{"compound": "amorphous In-Ga-Zn oxide (In:Ga:Zn = 1:1:2)", "system": "O atom (bonded to 1 In, 1 Ga and 2 Zn; 3.54 Å from the defect) at an O vacancy holding two H (charge +2; as one H on metal and a hydroxyl; the missing O was bonded to 2 In and 2 Zn; nearest metals Zn at 1.8 Å, In at 2.1 Å, In at 2.4 Å, Zn at 3.0 Å and Ga at 3.4 Å)", "method": "r2SCAN", "remark": "such values missed their lab check; a learned potential made the glass; the sign means little, as η is near 1", "¹⁷O QCC (C_Q) [MHz]": 3.47, "electric-field-gradient (EFG) asymmetry η": 0.95}
{"compound": "bare Rh(111)", "system": "Cl atom (bonded to Ta) of intact adsorbed TaCl5, coverage 1.01 per nm²", "method": "PBEsol ΔSCF on r2SCAN+rVV10 geometries", "remark": "its lab check passed, but had no case like this; a charge-transfer final state, so the main line may lie higher", "chlorine 2p3/2 electron binding energy below the Fermi level after calibration against a single experimental peak [eV]": 197.82}
{"compound": "α-cristobalite SiO2(101) with 4.9 Si-H per nm²", "system": "etch step (*O)3SiH + HF(g) + NH3(g) → (*O)3SiF + H2(g) + NH3(g) (HF replacing H, with NH3 as the proton's relay), 1.63 nm² cell", "method": "rev-vdW-DF2//r2SCAN+rVV10", "remark": "not checked against measurements", "co-adsorption energy of the two reactant molecules (negative if bound) [eV]": -0.89, "net energy change from isolated reactants to isolated products [eV]": -1.37, "E(adsorbed products) − E(separated reactants) [eV]": -1.62, "energy required to desorb both gaseous products [eV]": 0.25}
{"compound": "La/Ta co-doped tetragonal HfO2 (P42/nmc) with 3.12% La and 3.12% Ta on the cation sites", "system": "stress-free, one quasi-random Hf30LaTaO64 cell", "method": "PBEsol", "remark": "not checked against measurements; the tetragonal cell is distorted, and is tetragonal only on average", "min(apc, bpc, cpc) [Å]": 5.077, "intermediate pseudocubic lattice parameter [Å]": 5.079, "longest pseudocubic lattice constant [Å]": 5.179}
{"compound": "gas-phase reaction Ti(OMe)3(SMe) → Ti(OMe)3 + SMe", "method": "PBE0-D3(BJ)", "Ti-S bond length to the leaving ligand in the reactant [Å]": 2.310, "total Wiberg-Mayer bond index to the leaving ligand": 0.95, "relaxed bond stiffness (inverse compliance) of the bond being cleaved [N/m]": 187, "net charge on the dissociating ligand in the undissociated reactant from Bader analysis [e]": -0.53, "electronic dissociation energy to frozen fragments [kJ/mol]": 326}
{"compound": "Ta at the Σ3(111)[1-10] coherent twin boundary in fcc Cu", "system": "substituting for Cu, 1.51 solute atoms per nm²", "method": "r2SCAN + Landauer transport", "remark": "this method missed its lab check on pure metals' clean boundaries; the solute hardly binds there; the solute's site lies off the boundary plane; may not be converged", "impurity-induced excess boundary resistance (resistance × area) [fΩ m²]": 0.375, "area-normalized resistance [fΩ m²]": 0.400, "mean electron reflection probability [%]": 30.9, "Landauer conductance per unit cross-sectional area [×10¹⁵ S/m²]": 0.7712}
{"compound": "low-density a-InGaZnO4 model with ρ = 5.24 g·cm⁻³", "system": "O atom (bonded to 2 In and 1 Ga; 2.83 Å from the defect) at an O vacancy holding two H (charge +2; as one H on metal and a hydroxyl; the missing O was bonded to 1 In, 1 Ga and 1 Zn; nearest metals Ga at 1.6 Å, Zn at 2.0 Å, Zn at 3.0 Å, In at 3.0 Å and In at 3.6 Å)", "method": "r2SCAN", "remark": "such values missed their lab check; a learned potential made the glass", "¹⁷O QCC (C_Q) [MHz]": 4.54, "electric-field-gradient (EFG) asymmetry η": 0.38}
{"compound": "HF-assisted hydrolysis of the Si–O bond in the SiO2 cluster model Si(OH)F2-OSiH3 in aqueous solution", "system": "3 further explicit waters, etchant at 1 mol/L, an alternative to the lowest path found, associative path", "method": "ωB97M-V/C-PCM//B3LYP-D4", "remark": "this method missed its lab check", "Gibbs free energy barrier at 25 °C (largest rise from the reactants or any preceding minimum) [kJ/mol]": 62.3}
{"compound": "gaseous RhCl(NH2)⁻", "system": "triplet, anion of: amidochlororhodium", "method": "ωB97M-V//ωB97X-D3(BJ)", "remark": "the singlet is spin-contaminated, so the true gap is probably about twice this", "electronic energy difference (singlet minus triplet) [eV]": 0.25}
{"compound": "PF3/CoSi2(111) adlayer system with Si termination", "system": "1.12 nm² cell", "method": "optB88-vdW//rev-vdW-DF2", "remark": "not checked against measurements; at best metastable in rev-vdW-DF2", "coverage-averaged adsorption energy at 5.4/nm², per adsorbate, negative when stable [eV]": -0.49}
{"compound": "copper dialuminide", "space_group": "I4/mcm", "system": "S_i defect, most stable site, S next to 4 Al, S taken from H2S with release of H2", "method": "r2SCAN+rVV10 on rescaled r2SCAN geometries", "remark": "not checked against measurements", "solution energy without ZPE correction [eV]": 0.47, "ZPE-corrected solution energy (ZPE from r2SCAN) [eV]": 0.39}
{"compound": "clean Mo(110)", "system": "reaction FC6H4NH2 → C6H5FN* + H* (by C-H scission), 1.12 nm² cell", "method": "r2SCAN+rVV10", "remark": "not checked against measurements", "reaction energy with the products still adsorbed, referenced to the separated reactants [eV]": -3.36}
{"compound": "atomic C adsorbed on Ru(10-15)", "method": "optB88-vdW//rev-vdW-DF2", "remark": "the same calculation in rev-vdW-DF2 missed its lab check", "formation energy relative to CH4(g) and H2(g) [eV]": 1.15}
{"compound": "a-InGaZnO (In:Ga:Zn = 1:3:6)", "system": "Zn atom (neighbours O at 2.01, 2.08 and 2.11 Å; H at 1.70 Å; nearest metal Ga at 2.97 Å; 1.7 Å from the defect) at interstitial H (charge -1; as H on metal; nearest metals Zn at 1.7 Å, Zn at 1.7 Å, Zn at 2.9 Å, Ga at 3.0 Å and Zn at 3.3 Å)", "method": "r2SCAN", "remark": "such values missed their lab check; a learned potential made the glass; usually not the lowest form at this charge; includes a lasting rearrangement of the glass", "⁶⁷Zn NMR quadrupolar coupling parameter C_Q [MHz]": -12.1, "electric-field-gradient (EFG) asymmetry η": 0.56}
{"compound": "the reaction SiF* + H* → HF* + Si* on Si-terminated IrSi(011) (axes b < a < c)", "method": "rev-vdW-DF2", "remark": "this method missed its lab check", "activation barrier with respect to the separately adsorbed reactants [eV]": 1.75}
{"compound": "wurtzite GaN with Be on 12.5% of the cation sites and compensating vacancies on 4.17% of the N sites", "system": "stress-free, one quasi-random Ga42Be6N46 cell", "method": "LDA", "remark": "not checked against measurements", "static dielectric tensor component ε11 = ε22 at constant strain (3 ∥ c)": 9.51, "κ33 (static, fixed strain)": 10.40}
{"compound": "gas-phase dissociative ionization e⁻ + Hf(NMe2)2(OH) → Hf(NMe2)2 + OH⁺ + 2 e⁻", "method": "ωB97M-V//ωB97X-D3(BJ)", "remark": "not checked against measurements", "reaction threshold energy from thermochemistry at 0 K [eV]": 18.33}
{"compound": "dissociation of adsorbed Al(C2H5)2Cl into Al(C2H5)2* and Cl* on Al-terminated Al3Ta(110)", "method": "harmonic transition-state theory on optB88-vdW//rev-vdW-DF2", "remark": "the same calculation in rev-vdW-DF2 missed its lab check on barriers", "log10 of the rate constant of the forward reaction in s⁻¹ at 200 °C": 7.6, "log10 of the rate constant of the forward reaction in s⁻¹ at 300 °C": 8.5, "log10 of the rate constant of the forward reaction in s⁻¹ at 400 °C": 9.2, "base-10 logarithm of the per-site reverse rate constant in s⁻¹ at 300 °C and unit coverages": 11.4, "log10 of the reactive sticking probability at 300 °C": 0.0}
{"compound": "ditantalum silicide", "space_group": "I4/mcm", "system": "0.2 at.% excess Si", "method": "r2SCAN + dilute-defect thermodynamics", "remark": "this method missed its lab check on diffusion in compounds; a lower path may exist", "Q_eff ∥ c (300 °C, Si antisite-vacancy pair, formation + migration) [eV]": 4.45}
{"compound": "gas-phase dissociation triaz⁻ → (CH3)2CHNN⁻ (as loosely held pieces) + NiPr", "system": "parent molecule: the neutral radical of the 1,3-diisopropyltriazenido ligand", "method": "ωB97M-V//ωB97X-D3(BJ)", "remark": "not checked against measurements", "0 K dissociation energy [eV]": 2.91}
{"compound": "interstitial Al in amorphous Al3O3N", "system": "Fermi level at mid-gap", "method": "DD-PBE0 on r2SCAN geometries", "remark": "not checked against measurements; a learned potential made the glass", "minimum-energy charge state q [e]": 3}
{"compound": "molybdenum disilicide", "space_group": "I4/mmm", "system": "Mo_Si defect", "method": "PBEsol + defect scattering theory", "remark": "not checked against measurements; only the initial slope, as a whole at.% may add far less; may not be converged with the cell's size; it's magnetic in only some functionals", "isotropic average of the dilute-limit defect resistivity per at.% [μΩ cm per at.%]": 70.2}
{"compound": "dissociation of adsorbed Al(CH3)3Br into adsorbed Al(CH3)2Br and CH3 on the Al-terminated Al3Ti(110) surface", "method": "r2SCAN+rVV10//rev-vdW-DF2", "remark": "this method puts whole depositions too far uphill; an adsorbate has partly split", "ΔE of reaction with adsorbates at infinite separation [eV]": -0.34}
{"compound": "Al3Os2", "space_group": "I4/mmm", "system": "v_Al defect, the 4e Al site", "method": "r2SCAN + dilute-defect thermodynamics", "remark": "not checked against measurements", "effective energy of formation of the defect at low temperature, stoichiometric crystal [eV]": 2.55}